Calculations on Rb2Li4O3 (rubidium lithium oxide) (I4/mmm, #139) with optB86b-vdW yield a monolayer ionization potential of 1.72 eV, a vacuum potential step across an isolated monolayer of 0.00 eV, a computed ΔE_g (free-standing 1L − bulk) of -1.89 eV, an isolated-layer net areal moment density m/A of 0 μB per nm² and an exfoliation energy per unit area of 13.8 meV Å⁻².